Simulation summary

In$_{3}$Cd$_{7}$Rb$_{4}$Sb$_{13}$ in #160 by hybrid DFT (HSE06) -> calculated band gap 1.08 eV
InAc$_{5}$Te$_{4}$ in #87, (110) slab by r2SCAN+rVV10 -> electron work function 2.61 eV
PaTh$_{3}$C$_{4}$ in #166, spin-orbit: if heavy by the Boltzmann equation for a metal (r2SCAN, scaled by Ziman's formula, with PBEsol's spin-orbit correction) -> r2SCAN Ziman electron-phonon resistivity at 77 K, SOC-corrected where applicable 5.68 micro-ohm cm
AlGaMg$_{2}$Li$_{2}$N$_{4}$ in #4 by hybrid DFT (HSE06) -> calculated minimum direct band gap 4.05 eV, calculated band gap with SOC 4.05 eV
Cu$_{2}$ZrHf in #1 by DFT (r2SCAN) -> degree of cancellation of the positive thermal expansivity contribution by negative-γ phonon modes at T = 300 K (r2SCAN meta-GGA) 0.00 %, orientationally averaged coefficient of linear thermal expansion α$_{L}$ at 300 K from fully quasiharmonic r²SCAN calculations 11.2 10⁻⁶/K, thermal stress σ$_{th}$ per kelvin on Si (α from r2SCAN) 1.44 MPa/K
Al$_{3}$Cs$_{3}$OSe$_{4}$S in #2 by DFT (r2SCAN) -> density 3.54 g/cm3, atomization energy per atom 4.02 eV/atom
AuAgNa$_{4}$ in #124 by r2SCAN+rVV10 -> ω$_{p}$,mid/ω$_{p}$,max (principal values) 0.56, flat-surface solar absorptance 21 %, light transmittance τ$_{v}$ of a layer of thickness 10 nm under daylight illumination 61 %, localized surface plasmon resonance quality factor −ε$_{1}$/ε$_{2}$ at 633 nm 2.54, reflectivity R(λ = 633 nm) 79 %, ΔR between polarizations at 633 nm 25 points
FeYB$_{2}$ in #62 by DFT (r2SCAN) -> average volume per atom 11.8 A^3/atom